Within r2SCAN+rVV10, the reaction ethanedithiol → C2H5S2* + H* (by S-H scission, with the H going to the surface's N; ethanedithiol = 1,2-ethanedithiol) on pristine (100) surface of TiN (in-plane cell area 1.16 nm²) is found to have a final-state (FS) bond length of the new H–N bond of 1.04 Å.